Tb$_2$Tc$_3$Ga [R$\bar{3}$m]; r2SCAN meta-GGA; E$_f$: -0.38 eV per atom
Y$_2$Zr$_5$O$_{13}$ [P1]; r2SCAN meta-GGA; mean atomic volume: 12.0 Å3/atom